Computed values

With PBEsol, we obtain for Pb2SeS3 (Pm) a mean atomic volume of 27.1 Å3/atom. Calculations on tetragonal Hf1 Nb1 Sn1 Ti1 (P4mm) with LDA yield a mean atomic volume of 18.5 Å3/atom. With MS-PBEl, we obtain for rhombohedral B1 Si1 (R3m) (on the lattice of AlB) an average DOS within approximately ±0.2 eV of the Fermi level of 0.263 states/eV per atom and an average Fermi velocity of 13.38 10⁵ m/s. With r2SCAN, we obtain for cubic Mo2 Ta1 (Fd-3m) an electron-phonon interaction constant lambda of 1.222 and an electronic mean free path ℓ at 300 K of 1.657 nm. Calculations on orthorhombic As3 Au4 P1 Sr4 (Imm2) (-0.5% biaxial strain in the (001) plane) with MACE-MPA-0 (machine-learned potential) yield a softest optical mode frequency at q = 0 (negative if unstable) of 20.71 cm^-1. With PBEsol, we obtain for rock-salt MgSe (Fm-3m) a mean clamped-ion dielectric constant of 6.634, a zero-frequency electronic refractive index (directional average) of 2.576 and a ne − no of 0.000. When it is measured, the electronic permittivity is 5.95 (rock-salt) and the refractive index is 2.44 (rock salt, at 589 nm). With PBEsol, we obtain for orthorhombic ordered Cd0.75Zn0.25Se (Amm2) a softest optical mode frequency at q = 0 (negative if unstable) of 32.91 cm^-1. With sX-LDA, we obtain for cubic Li1 Na1 Se1 (F-43m) a calculated Eg (direct) of 2.986 eV.